Computed values

SCAN+rVV10 gives ordered SrCd0.5Zn0.5OSe (P3m1) a hole mass (harmonic mean over directions) of 0.469 m_e.
rVV10 predicts that C6H6BFO2 (P2_1/c) (under biaxial strain of -1% in the (010) plane) has a hole mass (harmonic mean over directions) of 4.322 m_e, an energy relative to the unstrained cell of 0.275 meV/atom and a mean in-plane stress, positive in tension of -0.491 GPa.
r2SCAN+D3(BJ) predicts that C5H8NO3PS (P2_1/c) (remark: doubtful) has a hole mass (harmonic mean over directions) of 4.892 m_e.
LMBJ predicts that Mg3Ga2O6 (R3m) (in the Mg3In2O6 lattice) (remark: doubtful) has a hole mass (harmonic mean over directions) of 3.772 m_e.
DFT (PBEsol) gives PbHgZn2Te2Se2 (P1) (remark: doubtful) a hole mass (harmonic mean over directions) of 0.630 m_e.
DFT (r2SCAN) gives BaGe3O4 (P-62c) (+2.4% biaxial strain in the (10-10) plane) a hole mass (harmonic mean over directions) of 0.886 m_e, an energy relative to the unstrained cell of 5.912 meV/atom and a mean in-plane stress, positive in tension of 2.400 GPa.
TASK gives eriochalcite (H4CuO2Cl2) (remark: doubtful) a hole mass (harmonic mean over directions) of 3.549 m_e.
DFT (r2SCAN) gives CsCdP3O6 (R3) a hole mass (harmonic mean over directions) of 1.110 m_e.
DFT (PBEsol) gives beta-cristobalite SiO2 (I-42d) ([100]–[001] shear strain: +4.5%) (remark: doubtful: two programs disagree under PBEsol) a hole mass (harmonic mean over directions) of 2.893 m_e.
mTASK gives orthorhombic KNbO3 (at 5 gigapascals) (remark: doubtful) a hole mass (harmonic mean over directions) of 1.490 m_e.
AK13 predicts that ordered AgAlSe0.5S1.5 (C2) has a hole mass (harmonic mean over directions) of 1.310 m_e.
TM predicts that HfSn2PtS8 (P3m1) has a hole mass (harmonic mean over directions) of 2.062 m_e and a median energy of the optical transitions of 4.441 eV.
DFT (LDA) predicts that KTaO3 (Pm-3m) (remark: doubtful) has a hole mass (harmonic mean over directions) of 1.396 m_e.
DFT (PBEsol) predicts that SrLu2HfO6 (R-3) (under biaxial strain of +1% in the (0001) plane) (remark: doubtful) has a hole mass (harmonic mean over directions) of 3.227 m_e.
DFT (PBEsol) predicts that RbLiH2Br2Cl2 (C2) (+1.2% uniaxial strain along [010]) has a hole mass (harmonic mean over directions) of 1.779 m_e.
PBEsol+D3(BJ) predicts that C4O2Se4 (P21/c) (+0.75% biaxial strain in the (010) plane) has a hole mass (harmonic mean over directions) of 4.195 m_e.